First-principles data

compound & space group & system & functional & remark & result \\
\hline
TiN/o-HfO$_2$/TiN stack in short circuit ((001)-oriented Pca2_1 film, Ti-terminated (111) electrodes) & - & 8 cation planes thick, rock-salt TiN strained to fit the film, abrupt single-domain model, polarization counted from cubic fluorite, with 1/2 O removed and 1/2 N added for each outermost cation at its top interface, polarized away from the top interface & TASK on r2SCAN+rVV10 geometries & the same calculation in HSE06 missed its lab check & electron barrier Φ$_e$ at the interface with negative bound polarization charge 1.94 eV; electron barrier Φ$_e$ at the interface with positive bound polarization charge 1.66 eV; Φ$_p$ (P pointing away from the interface) 3.90 eV; hole barrier height for polarization directed toward the interface 4.18 eV \\
the reaction 2 WOF4(g) + 3/2 SiH4(g) → W(s) + WO2F2(g) + 3/2 SiF4(g) + 3 H2(g) & - & - & ωB97M(2) with measured sublimation enthalpies & the same calculation in ωB97M-V missed its lab check & change in enthalpy on reaction, ΔH, at 298 K -5.00 eV \\
diamond (carbon) & - & nitrogen-vacancy (NV) center (N$_{\mathrm{C}}$–V$_{\mathrm{C}}$), spin state with total moment 2 μB for defect charge -1 and 1 μB for defect charge -2 & HISS & such barriers missed their lab check, and real ones can be far lower & nonradiative electron capture barrier in the Marcus approximation, charge state -1 before capture 0.54 eV \\
cleavage of the Si–O bond by H$_3$PO$_4$ in water for the Si(OH)$_3$-OSiH$_3$ cluster model of SiO$_2$ & - & extra explicit waters: 6, etchant: 1 M, mechanism: associative & B3LYP-D4/C-PCM & this method missed its lab check & G(top) − G(bottom) at 25 °C for the two points that set the ωB97M-V barrier 68.6 kJ/mol \\
IrAl$_3$ & P6$_3$/mmc & in the Na$_3$As structure & r²SCAN & - & net Bader charge of Ir on the site with 11 Al nearest neighbors -5.71 e; QTAIM atomic charge of Al at the site neighbouring 4 Ir and 7 Al 1.87 e; QTAIM atomic charge of Al at the site neighbouring 3 Ir and 6 Al 1.96 e \\
Mg and Sn co-doped wurtzite GaN (25% and 25% of cation sites, respectively) & - & stress-free, single Ga$_{24}$Mg$_{12}$Sn$_{12}$N$_{48}$ special quasirandom structure, collective polarization reversal through the hexagonal-BN-like intermediate & GGA-PBEsol & the same calculation in r2SCAN+rVV10 missed its lab check; real films switch at far lower fields & homogeneous-switching coercive field from the path's steepest slope, forward 27.4 MV/cm; intrinsic coercive field from the maximum slope of the switching path, backward 26.2 MV/cm \\
trinickel aluminide & Pm$\bar{3}$m & disorder due to antisite defects, LRO parameter η = 0.49 (η = 1 perfectly ordered, η = 0 random), spins initialized parallel & GGA-PBEsol & any ferromagnetism of this host is weak, and may not be real & site-averaged absolute magnetic moment 0.06 μB; maximum absolute atomic magnetic moment 0.40 μB \\
amorphous oxide of Ga and Zn in the atomic ratio 1:1 & - & Zn atom (neighbours O at 1.90, 1.99, 2.01 and 2.07 Å; nearest metal Zn at 2.81 Å; 4.48 Å from the defect) at an O vacancy holding one H (charge 0; as H on metal; the missing O was bonded to 2 Ga and 1 Zn; nearest metals Ga at 1.8 Å, Ga at 1.8 Å, Ga at 3.5 Å, Zn at 3.6 Å and Zn at 3.6 Å) & HSE06 on r2SCAN geometries & a learned potential made the glass; this form is never the stable one in HSE06 & s-orbital spin population in the atom's PAW sphere 0.003 electrons; p spin population ρ$_p$ inside the atom's PAW sphere 0.002 electrons; on-site d spin population (PAW sphere) 0.001 electrons \\
(001)-oriented polar orthorhombic HfO$_2$ (space group Pca2_1) between short-circuited (110)-oriented molybdenum electrodes & - & 8 cation planes thick, bcc Mo strained to fit the film, abrupt single-domain model, polarization counted from cubic fluorite, with 1/2 O added for each outermost cation at its top interface, at the bottom electrode & PBEsol with a finer k-mesh on r2SCAN+rVV10 geometries & the same calculation in r2SCAN+rVV10 missed its lab check; includes any change in the interface's bonding & n-type SBH difference between polarization states (away from minus toward the electrode) -0.55 eV \\
gaseous Ru(CO)4(py) & - & name: tetracarbonyl(pyridine)ruthenium & ωB97M-V//ωB97X-D3(BJ) & - & ruthenium 4d content of the orbital vacated by vertical electron removal 49 %; carbon 2p content of the orbital vacated by vertical electron removal 21 %; oxygen 2p content of the orbital vacated by vertical electron removal 14 %; carbon 2s content of the orbital vacated by vertical electron removal 10 %; contribution from outside the free atoms' occupied shells to the orbital emptied by vertical ionisation 5 %; RMS radius of the vertically ionized orbital 1.8 Å \\
low-k organosilicate glass (SiCOH) with a 1:3 CH3:Si ratio (Si$_{30}$C$_{10}$O$_{55}$H$_{30}$ supercell) & - & one NH3 molecule, TS at the bottleneck of a single cell, center 1.11 Å from the nearest atom of the guest-free glass, closest contact d(H···H) = 2.08 Å & r2SCAN+rVV10 & the glass is a bond-switching model; a lower path may be missing; the top is approximate, as no saddle converged & highest harmonic frequency from the guest-only partial Hessian 3590 cm-1; 2nd highest harmonic frequency of the guest (host atoms fixed) 3580 cm-1; 3rd highest harmonic vibrational wavenumber of the guest in the rigid glass 3470 cm-1; 4th largest harmonic wavenumber of the guest species with the host immobilized 1650 cm-1; 5th largest harmonic wavenumber of the guest species with the host immobilized 1640 cm-1; 6th largest harmonic wavenumber of the guest species with the host immobilized 1090 cm-1 \\
amorphous phase of In-Ga-Zn-O with 4:1:1 cation stoichiometry & - & O atom (neighbours In at 2.09 Å (which has 4 O), In at 2.14 Å (5 O), In at 2.19 Å (5 O), In at 2.29 Å (6 O); 2.28 Å from the defect) at an O vacancy (charge +2; the missing O was bonded to 4 In; nearest metals In at 2.2 Å, In at 2.4 Å, In at 2.5 Å, In at 2.7 Å and In at 3.6 Å) & LAK on r2SCAN geometries & such values missed their lab check; a learned potential made the glass; the sign means little, as η is near 1 & nuclear quadrupole coupling constant C_Q of ¹⁷O 1.96 MHz; asymmetry parameter η of the electric field gradient tensor 0.96 \\